the product-side complex on the gas-phase ligand-exchange pathway from MoF<sub>5</sub> + Zn(C<sub>2</sub>H<sub>5</sub>)<sub>2</sub> to Mo(C<sub>2</sub>H<sub>5</sub>)F<sub>4</sub> + Zn(C<sub>2</sub>H<sub>5</sub>)F (2S+1 = 2) was studied in ωB97X-D3(BJ), where its F-Zn Mayer bond order (longer additional bond between the two reactants) equals 0.18, its total Hirshfeld charge on the first reactant's atoms equals -0.33 e and its net spin population on the first reactant's atoms equals 1.00.

Within HSE06, W on Al's site in alpha-Al2O3 (R-3c) (remark: spin-orbit coupling matters here, and is left out; less sure for a partly filled d or f shell; the host's gap may be too narrow) is found to have a transition level above valence band (0/-1) of 7.13 eV, a transition level below conduction band (0/-1) of 0.98 eV, a transition level above valence band (-1/-2) of 7.61 eV and a transition level below conduction band (-1/-2) of 0.50 eV.

Within r2SCAN, N_O in amorphous In-Ga-Zn-O (In:Ga:Zn = 1:1:2) (n-type limit (E<sub>F</sub> at the CBM), chemical potentials set by ½N<sub>2</sub> and ½O<sub>2</sub>, original first shell of the O site: Zn at 1.97 Å, In at 2.12, 2.17 and 2.30 Å) (remark: a learned potential made the glass; not checked against measurements, and a related check on crystals missed; one site in one model) is found to have a formation energy (charge +1) of 5.48 eV and a formation energy (charge -1) of 3.94 eV.

Within r2SCAN, an O atom (of a hydroxyl; neighbours In at 2.20 Å (which has 5 O), In at 2.32 Å (4 O), In at 2.33 Å (6 O); H at 1.021 Å; 1.02 Å from the defect) at interstitial H (charge -1; as a hydroxyl; nearest metals In at 2.5 Å, In at 2.7 Å, Ga at 2.8 Å, In at 2.8 Å and In at 2.9 Å) in amorphous In-Ga-Zn oxide (In:Ga:Zn = 2:2:1) (remark: not checked against measurements; a learned potential made the glass; metals trap two of the electrons, and in HSE06 such forms are almost never as stable as charge +1; without the cell's charged background, about 0.2 eV higher per unit of positive charge; with the core hole its sign may differ) is found to have an initial-state O 1s binding-energy shift (relative to its element's mean in the defect-free film) of 0.52 eV and an initial-state O 1s binding-energy shift (relative to the same atom without the defect) of 0.08 eV.

Within rev-vdW-DF2 on r²SCAN+rVV10 geometries, the reaction Si-O + HBr → Si-Br + H-O of one molecule with one Si-O bond in methylated silica glass (SiCOH) with three Si atoms for every two methyl groups (simulation cell Si<sub>27</sub>C<sub>18</sub>O<sub>45</sub>H<sub>54</sub>) (one representative site, d(Si–O) = 1.61 Å, ∠Si–O–Si = 145°, attacked Si bound to 4 O, leaving O to 2 Si) (remark: barely checked against measurements; the glass is a bond-switching model; probably about 0.2 eV too low, to judge by coupled cluster on molecules) is found to have a transition-state energy (relative to the free gas and the empty glass) of 1.18 eV and an activation barrier (from the molecule's lowest state beside the bond) of 1.57 eV.

gaseous SnCl3(O2CH) (name: trichloro(formato)tin) was studied in ωB97X-D3(BJ), where its zero-point energy equals 0.764 eV, its lowest harmonic wavenumber equals 65 cm-1 and its highest harmonic wavenumber equals 3149 cm-1.

Within harmonic transition-state theory on optB88-vdW//rev-vdW-DF2, the reaction AlH(dmap)* → Al(dmap)* + H* on Al/Ni-terminated NiAl(110) (dmap: 1-dimethylamino-2-propoxide) (remark: the same calculation in rev-vdW-DF2 missed its lab check on barriers) is found to have a log10 of the forward rate constant in s⁻¹ (200 °C) of 10.7, a log10 of the forward rate constant in s⁻¹ (300 °C) of 11.3, a log10 of the forward rate constant in s⁻¹ (400 °C) of 11.7 and a log10 of the backward rate constant in s⁻¹ (300 °C, per site at unit coverages) of 11.5.

Within LAK + Boltzmann transport with a constant mean free path, orthorhombic zirconium rhodium phosphide (ZrRhP) (No. 62) (structure optimized with r2SCAN, axes chosen so that c > a > b) (remark: not checked against measurements; its Fermi surface is small, so slight doping could change this greatly) is found to have a transverse orbital magnetoresistance Δρ/ρ (averaged over three axes, with field times mean free path at 100 T nm) of 7.3 %, a transverse orbital magnetoresistance Δρ/ρ (averaged over three axes, with field times mean free path at 1000 T nm) of 280 %, a longitudinal orbital magnetoresistance Δρ/ρ (averaged over three axes, with field times mean free path at 100 T nm) of 1.3 % and a longitudinal orbital magnetoresistance Δρ/ρ (averaged over three axes, with field times mean free path at 1000 T nm) of 16 %.

polar Pca2₁ ZrO<sub>2</sub> containing Zn on 3.12% of cation sites together with compensating O-site vacancies on 1.56% of O sites (biaxially strained (+2%) (111) film, one Zr<sub>31</sub>ZnO<sub>63</sub> special quasi-random supercell, monodomain state, direction 1 the long axis and direction 3 the polar axis, with P measured from fluorite) was studied in PBEsol (remark: not checked against measurements), where its piezoelectric constant e33 equals -1.23 C/m², its piezoelectric constant e31 equals -2.16 C/m², its piezoelectric constant e32 equals -1.98 C/m², its piezoelectric constant e15 equals -0.31 C/m² and its piezoelectric constant e24 equals 0.80 C/m².

Within r²SCAN-D4/SMD//B3LYP-D4 with no outer waters and a literature proton hydration energy, the aqueous half-reaction [Fe(C2H3N3)(H2O)5]³⁺ + e⁻ ⇌ [Fe(C2H3N3)(H2O)5]²⁺ (ligand, in any protonation state: 1,2,4-triazole) (remark: the same calculation in ωB97M-V/SMD missed its lab check; the method's mean absolute error on like measurements is 0.26 V) is found to have a standard reduction potential vs SHE of 1.19 V.

Within r²SCAN+rVV10//rev-vdW-DF2, the reaction CH2NH2* → CH2NH* + H* on Rh(111) (remark: not checked against measurements; the slab's lower magnetic state isn't used) is found to have a reaction energy (each species adsorbed separately) of -0.01 eV.

the Mo/o-Hf<sub>0.5</sub>Zr<sub>0.5</sub>O<sub>2</sub>/Mo stack in short circuit ((001)-oriented Pca2_1 film, (110)-oriented metal) (8 cation planes thick, ordered alloy, bcc Mo strained to fit the film, abrupt single-domain model, polarization counted from cubic fluorite, with 1/6 O added for each outermost cation at its top interface, at the top electrode) was studied in TASK on r²SCAN+rVV10 geometries (remark: the same calculation in r2SCAN+rVV10 missed its lab check; includes any change in the interface's bonding), where its change in the electron barrier on polarization switching (pointing away from the electrode minus toward it) equals -0.08 eV.

Te<sub>O</sub> in monoclinic gallium(III) oxide (O site with Ga coordination number 4 and average bond distance 2.01 Å, supercell moment 0 μB for charge +6, 1 μB for charge +5, metastable atomic arrangement for charge +5) was studied in HSE06 (remark: it has rearranged away from the named sites; the same atoms are lower as another defect; one charge is never the lowest (negative U); an unsure charge correction; one vibration describes it poorly; the host also self-traps holes; from an extrapolated curve; such barriers missed their lab check, and real ones can be far lower), where its Marcus capture barrier (hole capture at charge +5) equals 0.00 eV.

Within r²SCAN+rVV10, a vacuum-separated HfO<sub>2</sub> (101) slab containing 8 cation planes and constructed from the non-centrosymmetric orthorhombic structure (space group Pca2_1) (P ∥ c, 2 × (O → 2 F) per face, 36 Å² cell) (remark: not checked against measurements; it may have no barrier to the lower form; only metastable) is found to have an effective coordination number in cation layer 7 (counted from the polarization's positive face) of 6.7 and an effective coordination number in cation layer 8 (counted from the polarization's positive face) of 5.3.

H<sub>i</sub> in silicon-I (charge -1, C3v symmetry, local vibrational mode: the highest of 2, mainly a stretch of Si-H) was studied in PBEsol at r²SCAN's lattice (remark: may depend on the cell's size and k-points; rough, as the stretch pulls hard on its neighbours), where its harmonic wavenumber equals 927 cm-1.

A Ga atom (bonded to 4 O at 1.79 to 1.86 Å) in amorphous InGaZnO4 of low density (5.24 g/cm³) (defect-free, quenched sample 3) was studied in r2SCAN (remark: such values missed their lab check; a learned potential made the glass), where its quadrupole coupling C_Q of ⁷¹Ga equals -16.1 MHz and its field-gradient asymmetry η equals 0.12.